Calculated properties

amorphous InGaZnO4, 12 non-hydroxyl O atoms (those within 4 Å of the defect) at interstitial H (charge +1; as a hydroxyl; nearest metals Ga at 2.5 Å, In at 2.6 Å, In at 2.7 Å, In at 2.9 Å and Ga at 2.9 Å)
functional: DFT (r2SCAN)
remark: not checked against measurements; a learned potential made the glass; includes a lasting rearrangement of the glass; without the cell's charged background, about 0.2 eV higher per unit of positive charge
mean initial-state O 1s binding-energy shift (relative to the same atoms without the defect): 0.06 eV

amorphous In-Zn oxide (In:Zn = 1:3), 13 O atoms (those within 4 Å of the defect) at an O vacancy holding one H (charge +1; as H on metal; the missing O was bonded to 1 In and 3 Zn; nearest metals Zn at 1.7 Å, In at 2.1 Å, Zn at 2.2 Å, Zn at 2.5 Å and Zn at 3.1 Å)
functional: DFT (r2SCAN)
remark: not checked against measurements; a learned potential made the glass; without the cell's charged background, about 0.2 eV higher per unit of positive charge
mean initial-state O 1s binding-energy shift (relative to the same atoms without the defect): 0.11 eV

amorphous In-Ga-Zn oxide (In:Ga:Zn = 5:1:3), 96 O atoms, defect-free, quenched sample 3
functional: DFT (r2SCAN)
remark: not checked against measurements; a learned potential made the glass
mean initial-state O 1s binding-energy shift (of the 3 bonded to 1 Ga and 2 Zn, relative to the mean of all): -0.21 eV
mean initial-state O 1s binding-energy shift (of the 7 bonded to 2 In and 1 Ga, relative to the mean of all): -0.10 eV
mean initial-state O 1s binding-energy shift (of the 9 bonded to 2 In, 1 Ga and 1 Zn, relative to the mean of all): 0.13 eV
mean initial-state O 1s binding-energy shift (of the 4 bonded to 2 In and 1 Zn, relative to the mean of all): -0.20 eV
mean initial-state O 1s binding-energy shift (of the 14 bonded to 2 In and 2 Zn, relative to the mean of all): 0.08 eV
mean initial-state O 1s binding-energy shift (of the 9 bonded to 3 In, relative to the mean of all): -0.37 eV